Computed values

WC run on In2GaP3 (space group I-4m2) finished: orientationally averaged effective hole mass (harmonic average) = 0.143 m_e
GGA-PBEsol run on In3GaP4 (space group R3m), -0.8% biaxial strain in the (0001) plane finished: orientationally averaged effective hole mass (harmonic average) = 0.139 m_e, energy difference ΔE with respect to the unstrained lattice = 1.440 meV per atom, average in-plane stress (σxx + σyy)/2 (tensile > 0) = -1.170 GPa
MS2 run on cubic perovskite YAlO₃ finished: orientationally averaged effective hole mass (harmonic average) = 0.740 m_e
GGA-PBEsol run on ordered Zr₀.₂₅Hf₀.₇₅O₂ (space group P4̄m2, #115), at the lattice parameters of ZrTi₃O₈ (remark: doubtful) finished: orientationally averaged effective hole mass (harmonic average) = 0.940 m_e
GGA-PBEsol run on β-Si₃N₄, uniaxial strain ∥ [11̄00]: +2.4% finished: orientationally averaged effective hole mass (harmonic average) = 1.004 m_e, energy difference ΔE with respect to the unstrained lattice = 5.832 meV per atom, σ (uniaxial, tension positive) = 7.470 GPa
DFT-LDA run on Cl1 F1 K2 O4 S2 (space group Pm, #6), -3% [100] uniaxial strain, lateral dimensions fixed (remark: doubtful) finished: orientationally averaged effective hole mass (harmonic average) = 0.399 m_e
GGA-PBEsol run on ordered Ge₀.₅Si₂.₅N₄ (space group I4̄, #82), under biaxial strain of +2% in the (110) plane (remark: doubtful) finished: orientationally averaged effective hole mass (harmonic average) = 1.310 m_e
mBJ run on Li2SrSiO4 (space group P3121) finished: orientationally averaged effective hole mass (harmonic average) = 4.195 m_e